Simulation summary

r2SCAN+U predicts that orthorhombic Y₂CoO₅ in No. 62 has an Y 4d contribution to N(EF) in states per eV per Y atom of 0.008, a Co 3d contribution to N(EF) in states per eV per Co atom of 0.16 and an O 2p contribution to N(EF) in states per eV per O atom of 0.14. r²SCAN predicts that monoclinic Ti₆RhPt₅ in No. 12 has a DOS(EF) (with SOC) of 0.63 per eV per atom and a cohesive energy with SOC of 5.85 eV per atom.